{"formula": "trigonal Ni₁₂Al₁₁Si", "sg": "P3̄m1, trigonal", "case": "(112̄0) face, spin-unpolarized", "xc": "r2SCAN meta-GGA", "E_surf [J/m²]": 1.7}
{"formula": "rhombohedral Pa₂HfO₇", "sg": "R3̄m, rhombohedral", "case": "(011̄2) face", "xc": "r2SCAN meta-GGA", "E_surf [J/m²]": 0.8}